Simulation summary

crystal	symmetry	system	functional	remark	formation enthalpy [eV]
rocksalt CaTe	-	neutral Ca_{i}, in the tellurium-rich limit, using a cell of 32 atoms	revPBE	doubtful: it includes the strain energy of another functional's geometry	6.73
HfN3Ti2	I4/mmm	neutral V_{N} (next to 4 Hf and 2 Ti), 30-site supercell, all Δμ = 0 relative to the elemental phases	SevenNet-0 (machine-learned potential)	-	3.38
CuAu-I-type AsGa2Sb	-	neutral V_{Sb}, 32-site supercell, all Δμ = 0 relative to the elemental phases	PBE+D3(BJ)	doubtful: it includes the strain energy of another functional's geometry	2.50
CdZnSe2	P3m1	neutral Se vacancy (next to 4 Cd), 32-atom cell, from the pure elements	RPBE	doubtful: it includes the strain energy of another functional's geometry	1.28
CSZr2 MAX phase	P63/mmc	neutral V_{C}, 32-site supercell, all Δμ = 0 relative to the elemental phases	r2SCAN	-	3.47
Al5Co	P2/m	neutral V_{Al} (next to 8 Al and 4 Co), in the aluminum-rich limit, using a cell of 36 atoms	LDA	doubtful: it includes the strain energy of another functional's geometry	0.78
paraelectric ISSb	-	neutral V_{S}, 24-site supercell, all Δμ = 0 relative to the elemental phases	SevenNet-0+D3(BJ) (machine-learned potential)	-	1.47
HfO4Ti	P21/m	neutral V_{O} (2-fold site), 24-site supercell, all Δμ = 0 relative to the elemental phases	PBE	-	5.47